Computed values

With RPBE ΔSCF on r²SCAN+rVV10 geometries, we obtain for a surface Co atom (bonded to 9 Co, and to Cl and Ta of the adsorbate; 0.1 Å above the adsorbate-free surface's top heavy atom; one of 2 alike) beside intact adsorbed TaCl5 on bare Co(0001) (coverage 1.19 per nm²) (remark: its lab check passed, but had no case like this; about the mean of a spin-split line) a core-level Co 2p3/2 binding-energy shift (relative to the substrate's own line) of -0.13 eV.
With r²SCAN ΔSCF on r²SCAN+rVV10 geometries, we obtain for a Co atom (bonded to 4 C and Co) of intact adsorbed dicobalt hexacarbonyl tert-butylacetylene on bare β-Si3N4(0001) (coverage 0.67 per nm²) (remark: not checked against measurements; the surface is metastable, as it has a lower form; partly dissociated, with a bond stretched by over 18%; at best metastable, as a reacted form is lower; a bond of the surface opens; less sure for a transition metal in a compound) a core-level Co 2p3/2 binding-energy shift (relative to Co bonded to 5 C and Co in gaseous CCTBA) of -0.70 eV, an initial-state part of the Co 2p3/2 shift (relative to Co bonded to 5 C and Co in gaseous CCTBA) of 0.41 eV and a final-state (screening) part of the Co 2p3/2 shift (relative to Co bonded to 5 C and Co in gaseous CCTBA) of -1.11 eV.